r²SCAN run on amorphous InGaZnO4 generated with a cooling rate of 3 K/ps, Ga atom (bonded to 4 O and 1 H; to 4 O without the defect; 1.78 Å from the defect) at interstitial H (charge -1; as H on metal; nearest metals Zn at 1.7 Å, Ga at 1.8 Å, Ga at 3.0 Å, Zn at 3.3 Å and Ga at 3.3 Å) (remark: not checked against measurements; a learned potential made the glass; usually not the lowest form at this charge; includes a lasting rearrangement of the glass; without the cell's charged background, about 0.2 eV higher per unit of positive charge; with the core hole its sign may differ) finished: Ga 1s binding energy shift in the initial-state approximation, relative to the Ga mean in the pristine film = -0.28 eV, Ga 1s binding energy shift without final-state effects, relative to the same atom in the absence of the defect = -0.25 eV
ωB97M-V//PBE0-D3(BJ) run on the gas-phase reaction GaH2Et → GaHEt + H (remark: not checked against measurements) finished: bond dissociation enthalpy at 298 K = 335.7 kJ/mol, G(products) − G(reactants) at 298 K and 1 bar = 302 kJ/mol, G(products) − G(reactants) at 500 K and 1 bar = 277 kJ/mol, G(products) − G(reactants) at 700 K and 1 bar = 252 kJ/mol
DLPNO-CCSD(T)/CBS//B3LYP-D4 plus ωB97M-V/SMD solvation run on the aqueous cleavage of the Si-N bond of SiH2(NH2)-NHSiH3 (a cluster model of hydrogen-rich nitride or polysilazane) by HF, 3 further explicit waters, etchant at 1 mol/L, associative path (remark: this method missed its lab check; the change with temperature is unreliable; probably overstates the barrier, as another protonated group would leave first; ωB97M-V's Si-N barriers are far below those from measured etch rates) finished: log10 k (Eyring, per bond, k in s⁻¹, 80 °C, 1 M etchant) = 2.2
r²SCAN run on amorphous In-Ga-Zn oxide (In:Ga:Zn = 3:1:2), In atom (neighbours O at 2.07, 2.10, 2.14 and 2.22 Å; nearest metal Zn at 3.23 Å; 2.11 Å from the defect) at an O vacancy (charge +1; the missing O was bonded to 2 In and 1 Ga; nearest metals Ga at 1.7 Å, In at 2.1 Å, In at 2.4 Å, Ga at 3.4 Å and Zn at 3.5 Å) (remark: a learned potential made the glass; this form is never the stable one in HSE06) finished: s-projected atomic spin population (PAW sphere) = 0.028 electrons, l = 1 projected spin population in the atom's PAW augmentation sphere = 0.020 electrons, l = 2 spin population in the atom's PAW augmentation sphere = 0.006 electrons